Simulation summary

Cu1 Ga1 O2 (space group Cmc2_1, no. 36), biaxial ε∥ = +1.5%, (010) plane | r²SCAN+rVV10 (remark: doubtful) | density of states within about 0.2 eV of the Fermi level: 0.141 states/eV per atom